Computed values

r2SCAN meta-GGA gives Sn at the (10-11)[1-210] symmetric tilt grain boundary in hcp Ru (substituting on the most open Ru site, one solute atom per 0.66 nm²) (remark: this method missed its lab check) a segregation energy from a substitutional site in bulk Ru (negative if bound) of -0.23 eV.